RbS2Sc (R-3m) / PBEsol / softest optical mode frequency at q = 0 (negative if unstable): 87.92 1/cm / directionally averaged lattice thermal conductivity κL at 300 K: 4.573 W/m·K / lattice thermal conductivity perpendicular to the c axis at 300 K: 5.053 W/m·K / c-axis lattice thermal conductivity at 300 K: 3.613 W/m·K / directionally averaged lattice thermal conductivity at 300 K without isotope scattering: 4.604 W/m·K
ZnZr3 (P-6m2) / PBEsol / softest optical mode frequency at q = 0 (negative if unstable): 54.38 1/cm
Pt3V (Pm-3m) / BEEF-vdW / softest optical mode frequency at q = 0 (negative if unstable): 105.7 1/cm
CaHfN2 (I-42d) / r2SCAN / softest optical mode frequency at q = 0 (negative if unstable): 170.5 1/cm / average ε∞: 5.341 / directionally averaged long-wavelength refractive index: 2.311
AgCdCuS3SeSn (P1), +3% biaxial strain in the (010) plane / r2SCAN / softest optical mode frequency at q = 0 (negative if unstable): 44.74 1/cm
α-BrNZr / r2SCAN+D3(BJ) / softest optical mode frequency at q = 0 (negative if unstable): 57.66 1/cm / directionally averaged lattice thermal conductivity κL at 300 K: 8.573 W/m·K / directionally averaged lattice thermal conductivity at 300 K without isotope scattering: 8.699 W/m·K
Ag2O2Zn (Ibam) / SevenNet-0 (machine-learned potential) / softest optical mode frequency at q = 0 (negative if unstable): 43.57 1/cm
PbInFeF6 (P3m1) / r2SCAN / softest optical mode frequency at q = 0 (negative if unstable): -39.17 1/cm
GaPt3 (Pm-3m), on the lattice of Pt3Pb / PBEsol / softest optical mode frequency at q = 0 (negative if unstable): 43.54 1/cm
Br2CoF2K2 (C2/m), +1% biaxial strain in the (001) plane / CHGNet 0.3.0 (machine-learned potential) / softest optical mode frequency at q = 0 (negative if unstable): 42.12 1/cm
O4Si3 (P2_1/c) / rVV10 / softest optical mode frequency at q = 0 (negative if unstable): 142.8 1/cm
NiPtRu2 (Cmmm) / MACE-MPA-0 (machine-learned potential) / softest optical mode frequency at q = 0 (negative if unstable): 57.85 1/cm